First-principles data

| compound | space group | system | theory | remark | near-Fermi-level density of states (DOS, window half-width ≈ 0.4 eV) [states/eV per atom] |
|---|---|---|---|---|---|
| Al₃InC₃ | P6̄m2 | N dopant on a C site (4-fold site), 1-in-12 replacement | LDA | - | 0.224 |
| GaB₂As₃ | P3m1 | neutral B on the As site (site 5 of 6), 36-atom host supercell | r2SCAN | - | 0.122 |
| AlB2-type ZrB2 | P6/mmm | neutral B vacancy, 24-atom cell | WC | - | 0.266 |
| Si₃C | P4̄m2 | Al dopant on a Si site (next to 4 Si), Al doping level: 16.7% | LAK | - | 0.193 |
| Al₂AsI | Cm | - | rVV10 | - | 0.149 |
| Zr3TiC4 | Pm-3m | - | LDA | - | 0.167 |
| Al₃Pt₂Nb | Pmc2₁ | - | PBE | - | 0.463 |
| Cu3Au-type PtCu₃ | - | - | PBEsol | doubtful | 0.423 |